DFT-HSE06 run on gallium(III) arsenide, interstitial rhodium (Rh_i), charge-state-specific ground-state geometry finished: thermodynamic transition level ε(+1/0) relative to the valence band maximum at a hydrostatic volumetric strain of -1.5% = 0.780 eV, thermodynamic transition level ε(+1/0) relative to the valence band maximum at a hydrostatic volumetric strain of +1.5% = 0.785 eV, charge transition level ε(+1/0) relative to the VBM at -2% biaxial strain in the (001) plane, most favorable defect orientation = 0.561 eV, charge transition level ε(+1/0) relative to the VBM at +2% biaxial strain in the (001) plane, most favorable defect orientation = 0.575 eV, (+1/0) charge transition level above the VBM at -1% strain under uniaxial stress along [110], most favorable defect orientation = 0.682 eV, (+1/0) charge transition level above the VBM at +1% strain under uniaxial stress along [110], most favorable defect orientation = 0.733 eV
DFT-HSE06 run on orthorhombic hafnia (Pca2_1), complex of a substitutional lanthanum impurity at the hafnium site and a substitutional nitrogen impurity at the oxygen site (La_Hf–N_O), charge-state-specific ground-state geometry (remark: the supercell may bias an open shell's anisotropy; its two charges lie on unlike sites or axes; not checked against measurements) finished: thermodynamic transition level ε(+1/0) relative to the valence band maximum at a hydrostatic volumetric strain of -1.5% = 1.890 eV, thermodynamic transition level ε(+1/0) relative to the valence band maximum at a hydrostatic volumetric strain of +1.5% = 1.952 eV, (+1/0) charge transition level above the VBM at +2% biaxial strain in the (001) plane = 2.041 eV, CTL (+1/0) referenced to the valence band edge at -1% strain, uniaxial loading along [100] = 1.898 eV, CTL (+1/0) referenced to the valence band edge at +1% strain, uniaxial loading along [100] = 1.940 eV